DFT results

Compound & Space group & Method & Remark & B/G & Longitudinal elastic wave velocity (v$_l$) [km s⁻¹] & Transverse elastic wave velocity v$_t$ [km s⁻¹] & Average speed of sound [km s⁻¹] & Debye temperature [K] & κ$_L$,min [W/mK] \\
\hline
DyRuB2 & Pnma & DFT (r2SCAN) & metallic, and in good metals electrons carry most of the heat & 1.69 & 6.04 & 3.48 & 3.86 & 497 & 1.4 \\